DFT results

OH-terminated amorphous HfO₂ (6.7 OH nm⁻²), reaction [C4H10O3P]H* + HfCl4 → [C4H10O3P]HfCl3* + HCl at a full inhibitor layer of butylphosphonic acid (bound by BuPO3H2 + OH* → PC4H10O3* + H2O; 3.3 per nm²), lateral cell area: 1.19 nm² | HSE06-D3(BJ)//r2SCAN+rVV10 (remark: not checked against measurements; one patch of a glass that a learned potential made; the separated products may be too high) | reaction energy between isolated reactants and isolated products -0.82 eV
Σ51 [1-10](117) symmetrical tilt grain boundary in face-centered cubic aluminum | r²SCAN | largest interstitial void radius, measured to the nearest nucleus 2.20 Å